At the transition-state theory on PBEsol level, a single Ir adatom at an A step (with a square microfacet), with Ni in every second site of its edge, of Ir(111) (remark: the same calculation in r2SCAN+rVV10 missed its lab check on barriers; the adatom is metastable, as it's lower once it enters or rearranges the surface; the added element's arrangement is assumed) shows a rate per path of hopping on the terrace (25 °C) of 1300 s⁻¹, a rate per path of hopping on the terrace (100 °C) of 97000 s⁻¹, a rate per path of hopping on the terrace (250 °C) of 1.4e+07 s⁻¹ and a rate per path of hopping on the terrace (400 °C) of 2.2e+08 s⁻¹.
At the transition-state theory on r²SCAN+rVV10 level, a single Cu adatom at an A step (with a square microfacet), with Sb in every second site of its edge, of Cu(111) (remark: this method missed its lab check on barriers; the adatom is metastable, as it's lower once it enters or rearranges the surface; the added element's arrangement is assumed) shows a rate per path of hopping on the terrace (25 °C) of 4.1e+10 s⁻¹ and a rate per path of hopping on the terrace (100 °C) of 8.9e+10 s⁻¹.